Compound, Symmetry, Functional, Result
hexagonal O3PtRa, "P6_3mc, no. 186", r²SCAN, Pt–O nearest-neighbor distance 2.03 Å; Ra–O nearest-neighbor distance 2.86 Å
monoclinic Cr3NiRh6, "P2_1/m, no. 11", r²SCAN, Ni–Rh nearest-neighbor distance 2.54 Å; Cr–Rh nearest-neighbor distance 2.61 Å; dNN(Rh–Rh) 2.64 Å